Within HSE06, the (100) surface of In5P3As2 (space group I-4m2) (8.4 Å film) is found to have an E<sub>vac</sub> − E<sub>CBM</sub> of 3.67 eV. Within r2SCAN+D3(BJ), a two-dimensional (2D) nanosheet of HgPSe<sub>3</sub> (space group C2/c) (2 layers) is found to have an E<sub>vac</sub> − E<sub>CBM</sub> of 4.43 eV. a Ti<sub>2</sub>N<sub>2</sub>O(010) slab (space group Cmc2<sub>1</sub>) (6.0 Å film) was studied in LDA, where its E<sub>vac</sub> − E<sub>CBM</sub> equals 2.90 eV. Within AM05, the (11-20) surface of Ca2SbBr (space group P-6m2) (5.3 Å film) is found to have an E<sub>vac</sub> − E<sub>CBM</sub> of 2.16 eV. As measured, SnS2 (P-3m1) has an electron affinity of 4.16 eV (single crystal, 300 K, slight surface contamination, possible band bending, XPS and IPES). A two-dimensional (2D) nanosheet of berndtite (SnS<sub>2</sub>) (space group P-3m1) (3 layers) was studied in optB88-vdW, where its E<sub>vac</sub> − E<sub>CBM</sub> equals 5.37 eV. a TiGeO<sub>4</sub>(001) slab (space group P2<sub>1</sub>/c) (4.9 Å film) was studied in PBEsol, where its E<sub>vac</sub> − E<sub>CBM</sub> equals 4.70 eV. Within HSE06, the (10-11) surface of CaAl2Si2-type BaCd2As2 (space group P-3m1) (3.5 Å film) is found to have an E<sub>vac</sub> − E<sub>CBM</sub> of 2.69 eV. a M'-LuTaO<sub>4</sub>(010) slab (10.8 Å film) was studied in PBE, where its E<sub>vac</sub> − E<sub>CBM</sub> equals 3.41 eV. Within WC, a C<sub>2</sub>Si(11-20) slab (space group P3m1) (5.9 Å film) is found to have an E<sub>vac</sub> − E<sub>CBM</sub> of 4.68 eV. When V2O5 (Pmmn) is measured, the electron affinity is 6.46 eV. Within HSE06, an orthorhombic V<sub>2</sub>O<sub>5</sub>(010) slab (space group Pmmn) (5.8 Å film) is found to have an E<sub>vac</sub> − E<sub>CBM</sub> of 4.73 eV. Within HSE06, a neutral S vacancy in a sheet of WS<sub>2</sub> (36-atom cell) is found to have an E<sub>vac</sub> − E<sub>CBM</sub> of 4.10 eV. The (001) surface of BiS2 (space group C2/m) (22.0 Å film) was studied in PBE0@PBE, where its E<sub>vac</sub> − E<sub>CBM</sub> equals 3.37 eV. Within PBEsol+D3(BJ), a sheet of Bi3SbSe2Te4 (space group Cm) (1 layer) (remark: doubtful) is found to have an E<sub>vac</sub> − E<sub>CBM</sub> of 5.10 eV. an ordered Sn<sub>0.25</sub>Ge<sub>0.75</sub>(11-20) slab (space group P3m1) (10.4 Å film, hydrogen-capped) was studied in r²SCAN, where its E<sub>vac</sub> − E<sub>CBM</sub> equals 3.52 eV. The (100) surface of Sr2HfZrO6 (space group I4/m) (11.5 Å film) was studied in optB88-vdW, where its E<sub>vac</sub> − E<sub>CBM</sub> equals 2.12 eV. a hexagonal diamond Si(10-10) slab (space group P6<sub>3</sub>/mmc) (16.6 Å film, hydrogen-capped) was studied in PBE, where its E<sub>vac</sub> − E<sub>CBM</sub> equals 3.69 eV. a β-HgS(110) slab (10.4 Å film) was studied in HSE06, where its E<sub>vac</sub> − E<sub>CBM</sub> equals 4.76 eV. Within PBE0@PBE, the (010) surface of Ga3AlAs4 (space group Cm) (7.9 Å film) is found to have an E<sub>vac</sub> − E<sub>CBM</sub> of 3.26 eV. In experiments on ZrO2 (phase not stated), the electron affinity is 2.07 eV. a ZrO<sub>2</sub>(100) slab (space group Pca2<sub>1</sub>) (10.6 Å film) was studied in BLYP, where its E<sub>vac</sub> − E<sub>CBM</sub> equals 3.21 eV. A two-dimensional (2D) nanosheet of ordered In<sub>0.5</sub>Ga<sub>0.5</sub>Se (space group R3m) (2 layers) was studied in LDA (remark: doubtful), where its E<sub>vac</sub> − E<sub>CBM</sub> equals 5.11 eV. A sheet of WMoS2Te2 (space group Cm) (2 layers) was studied in LDA, where its E<sub>vac</sub> − E<sub>CBM</sub> equals 4.31 eV. an ordered Sb<sub>2</sub>Se<sub>1.5</sub>Te<sub>1.5</sub>(010) slab (space group C2/m) (6.2 Å film) was studied in PBEsol+D3, where its E<sub>vac</sub> − E<sub>CBM</sub> equals 4.46 eV. Measurements on NaCl (Fm-3m) find an electron affinity of 0.5 eV. Within PBE, the (110) face of halite (NaCl) (10.1 Å film) is found to have an E<sub>vac</sub> − E<sub>CBM</sub> of 1.98 eV. A (100) film of YPO4 (about 10 Å thick, with S for the outermost O) was studied in PBEsol, where its E<sub>vac</sub> − E<sub>CBM</sub> equals 2.70 eV. Within PBE, an InGa<sub>2</sub>N<sub>3</sub>(010) slab (space group Imm2) (20.0 Å film) is found to have an E<sub>vac</sub> − E<sub>CBM</sub> of 5.10 eV. Within r²SCAN, a tetragonal AgGaS<sub>2</sub>(110) slab (4.1 Å film) is found to have an E<sub>vac</sub> − E<sub>CBM</sub> of 3.62 eV. A two-dimensional (2D) nanosheet of TlF-II (3 layers) was studied in HSE06@PBE, where its E<sub>vac</sub> − E<sub>CBM</sub> equals 2.47 eV. In experiments on GaN (P63mc), the electron affinity is 4.1 eV. a zinc-blende GaN(110) slab (space group F-43m) (8.0 Å film) was studied in PBE, where its E<sub>vac</sub> − E<sub>CBM</sub> equals 4.10 eV. The (10-10) surface of In3AlGa2P3As3 (space group P31m) (12.3 Å film) was studied in HSE06@PBE, where its E<sub>vac</sub> − E<sub>CBM</sub> equals 3.71 eV. an InGa<sub>2</sub>P<sub>3</sub>(110) slab (space group Cmc2<sub>1</sub>) (11.6 Å film) was studied in WC, where its E<sub>vac</sub> − E<sub>CBM</sub> equals 3.88 eV. Experiment gives CuGaSe2 (I-42d) an electron affinity of 4 eV. a chalcopyrite CuGaSe<sub>2</sub>(110) slab (7.8 Å film) was studied in PBE, where its E<sub>vac</sub> − E<sub>CBM</sub> equals 3.79 eV. Within LDA, a two-dimensional (2D) nanosheet of WSTe (space group R3m) (1 layer) (remark: doubtful) is found to have an E<sub>vac</sub> − E<sub>CBM</sub> of 4.77 eV.